Calculated properties

When LaLuIn₂O₆ (No. 155) (in the unit cell of LaBiIn₂O₆) is calculated with PBEsol, the mean nearest-neighbor separation is 2.169 Å and the ⟨d⟩ from the Lu site to its 3 NNs is 2.153 Å.